Calculated properties

r2SCAN meta-GGA run on diffusion of Mg along the coincidence interface between Ir(111) and Ti-terminated TiN(111), matched at 16:13 surface cells, rotated by 13.9°, TiN strained by 0.8% and 0.8% (remark: this method missed its lab check; an idealized interface; metastable, as the host can rebuild around the defect) finished: migration barrier of the pair of substitutional Mg and a vacancy on Ir sites (along [-101]) = 2.52 eV, migration barrier of the pair of substitutional Mg and a vacancy on Ir sites (along [1-21]) = 2.52 eV